DFT results

## amorphous phase of InGaZnO4 (3 K/ps quench), O atom (bonded to 1 In, 1 Ga and 1 Zn; 2.59 Å from the defect) at an O vacancy (charge +2; the missing O was bonded to 2 In, 1 Ga and 1 Zn; nearest metals Zn at 2.3 Å, Ga at 2.3 Å, In at 2.4 Å, In at 2.4 Å and Zn at 3.7 Å)
LAK on r2SCAN geometries results
remark: such values missed their lab check; a learned potential made the glass
quadrupole coupling C_Q of ¹⁷O: 4.79 MHz

## amorphous mixed oxide of indium, gallium and zinc in the atomic proportions 4:1:1, O atom (bonded to 4 In; 3.83 Å from the defect) at interstitial H (charge -1; as a hydroxyl; nearest metals In at 2.4 Å, Ga at 2.5 Å, In at 2.5 Å, In at 2.6 Å and Zn at 2.7 Å)
r²SCAN results
remark: such values missed their lab check; a learned potential made the glass; it may ionize in a larger cell; metals trap two of the electrons, and in HSE06 such forms are almost never as stable as charge +1; includes a lasting rearrangement of the glass; the sign means little, as η is near 1
quadrupole coupling C_Q of ¹⁷O: 1.72 MHz
field-gradient asymmetry η: 0.92

## a-In-Ga-O (cation ratio In:Ga = 1:5), O atom (bonded to 3 Ga; 3.89 Å from the defect) at interstitial H (charge -1; as H on metal; nearest metals Ga at 1.6 Å, Ga at 2.9 Å, In at 3.4 Å, In at 3.4 Å and Ga at 3.5 Å)
r²SCAN results
remark: such values missed their lab check; a learned potential made the glass; usually not the lowest form at this charge
quadrupole coupling C_Q of ¹⁷O: 5.26 MHz
field-gradient asymmetry η: 0.29

## a-In-Ga-O (cation ratio In:Ga = 1:2), O atom (bonded to 1 In and 2 Ga at 1.86 to 2.09 Å) (the higher in coupling of 2 such), quenched, defect-free, sample ID 8
r²SCAN results
remark: such values missed their lab check; a learned potential made the glass
quadrupole coupling C_Q of ¹⁷O: 4.82 MHz
field-gradient asymmetry η: 0.62

## amorphous mixed oxide of indium, gallium and zinc in the atomic proportions 1:4:1, O atom (bonded to 2 Ga; to 1 In and 2 Ga without the defect; 3.74 Å from the defect) at interstitial H (charge -1; as a hydroxyl; nearest metals Ga at 2.4 Å, Ga at 2.5 Å, In at 2.5 Å, Ga at 3.3 Å and Ga at 3.5 Å)
LAK on r2SCAN geometries results
remark: such values missed their lab check; a learned potential made the glass; the structure isn't a minimum in HSE06; metals trap two of the electrons, and in HSE06 such forms are almost never as stable as charge +1; includes a lasting rearrangement of the glass; the sign means little, as η is near 1
quadrupole coupling C_Q of ¹⁷O: 4.58 MHz

## a-In-Zn-O (cation ratio In:Zn = 1:5), O atom (bonded to 2 In and 2 Zn; 3.07 Å from the defect) at an O vacancy (charge 0; the missing O was bonded to 4 Zn; nearest metals Zn at 1.7 Å, Zn at 1.7 Å, Zn at 1.8 Å, Zn at 2.4 Å and Zn at 3.2 Å)
HSE06 on r2SCAN geometries results
remark: such values missed their lab check; a learned potential made the glass
quadrupole coupling C_Q of ¹⁷O: -2.00 MHz

## amorphous Ga2O3, O atom (bonded to 3 Ga; to 4 Ga without the defect; 2.61 Å from the defect) at interstitial H (charge -1; as H on metal; nearest metals Ga at 1.5 Å, Ga at 2.5 Å, Ga at 2.8 Å, Ga at 3.0 Å and Ga at 3.2 Å)
r²SCAN results
remark: such values missed their lab check; a learned potential made the glass; usually not the lowest form at this charge; includes a lasting rearrangement of the glass
quadrupole coupling C_Q of ¹⁷O: 5.17 MHz
field-gradient asymmetry η: 0.50

## amorphous mixed oxide of indium, gallium and zinc in the atomic proportions 2:3:1, O atom (bonded to 1 In and 2 Ga at 1.84 to 2.11 Å) (the lower in coupling of 2 such), quenched, defect-free, sample ID 6
HSE06 on r2SCAN geometries results
remark: such values missed their lab check; a learned potential made the glass
quadrupole coupling C_Q of ¹⁷O: 4.44 MHz

## amorphous In-Zn oxide (In:Zn = 1:2), O atom (bonded to 2 In and 2 Zn; 3.10 Å from the defect) at interstitial H (charge +1; as a hydroxyl; nearest metals Zn at 2.5 Å, Zn at 2.6 Å, Zn at 2.6 Å, Zn at 2.7 Å and Zn at 2.9 Å)
r²SCAN results
remark: such values missed their lab check; a learned potential made the glass
quadrupole coupling C_Q of ¹⁷O: 1.50 MHz
field-gradient asymmetry η: 0.80

## a-Ga-Zn-O (cation ratio Ga:Zn = 1:2), O atom (bonded to 2 Ga and 1 Zn; 2.98 Å from the defect) at an O vacancy with one H 4.0 Å away (charge -1; as H on metal; the missing O was bonded to 1 Ga and 2 Zn; the metals nearest to the vacant site are Zn at 1.4 Å, Zn at 1.7 Å, Ga at 2.1 Å, Ga at 3.1 Å and Zn at 3.2 Å)
LAK on r2SCAN geometries results
remark: such values missed their lab check; a learned potential made the glass; metals trap two of the electrons, and in HSE06 such forms are almost never as stable as charge +1
quadrupole coupling C_Q of ¹⁷O: 4.44 MHz

## a-Ga-Zn-O (cation ratio Ga:Zn = 2:1), O atom (bonded to 2 Ga and 1 Zn at 1.80 to 2.12 Å), quenched, defect-free, sample ID 3
HSE06 on r2SCAN geometries results
remark: such values missed their lab check; a learned potential made the glass
quadrupole coupling C_Q of ¹⁷O: 3.55 MHz

## a-In-Ga-O (cation ratio In:Ga = 2:1), O atom (bonded to 4 In at 2.13 to 2.25 Å), quenched, defect-free, sample ID 5
r²SCAN results
remark: such values missed their lab check; a learned potential made the glass
quadrupole coupling C_Q of ¹⁷O: -1.80 MHz
field-gradient asymmetry η: 0.43

## a-In-Zn-O (cation ratio In:Zn = 5:1), O atom (bonded to 3 In; to 4 In without the defect; 2.21 Å from the defect) at an O vacancy (charge +2; the missing O was bonded to 4 In; nearest metals In at 2.3 Å, In at 2.7 Å, In at 2.7 Å, In at 2.9 Å and In at 3.5 Å)
LAK on r2SCAN geometries results
remark: such values missed their lab check; a learned potential made the glass; includes a lasting rearrangement of the glass
quadrupole coupling C_Q of ¹⁷O: 3.89 MHz

## amorphous mixed oxide of indium, gallium and zinc in the atomic proportions 3:2:1, O atom (bonded to 2 In and 1 Ga; 3.32 Å from the defect) at an O vacancy (charge 0; the missing O was bonded to 1 In and 2 Ga; nearest metals Ga at 1.5 Å, Ga at 1.7 Å, In at 2.7 Å, Ga at 3.3 Å and Zn at 3.6 Å)
LAK on r2SCAN geometries results
remark: such values missed their lab check; a learned potential made the glass
quadrupole coupling C_Q of ¹⁷O: 5.10 MHz

## amorphous In-Ga-Zn oxide (In:Ga:Zn = 1:3:6), O atom (bonded to 1 In and 3 Zn; 2.89 Å from the defect) at an O vacancy holding one H (charge +1; as H on metal; the missing O was bonded to 4 Zn; nearest metals Zn at 1.8 Å, Zn at 2.1 Å, Zn at 2.7 Å, Zn at 2.8 Å and Ga at 3.5 Å)
r²SCAN results
remark: such values missed their lab check; a learned potential made the glass
quadrupole coupling C_Q of ¹⁷O: -1.32 MHz
field-gradient asymmetry η: 0.86

## amorphous mixed oxide of indium, gallium and zinc in the atomic proportions 3:1:1, O atom (bonded to 3 In and 1 Zn; 2.73 Å from the defect) at interstitial H (charge -1; as H on metal; nearest metals In at 1.8 Å, In at 2.3 Å, In at 2.7 Å, In at 3.0 Å and Ga at 3.2 Å)
LAK on r2SCAN geometries results
remark: such values missed their lab check; a learned potential made the glass; usually not the lowest form at this charge
quadrupole coupling C_Q of ¹⁷O: 2.69 MHz